Crystal, Symmetry, Method, "Electrons per atom (filled shells, Cu 3d)", "Band centre from the valence band top (filled shells, Cu 3d) [eV]", "Electrons per atom (filled shells, Fe 3d)", "Band centre from the valence band top (filled shells, Fe 3d) [eV]", "Electrons per atom (filled shells, Rh 4d)", "Band centre from the valence band top (filled shells, Rh 4d) [eV]"
CuFeRhS4, "P4122, #91", r²SCAN, 9.6, -2.48, 6.4, -3.13, 7.8, -2.92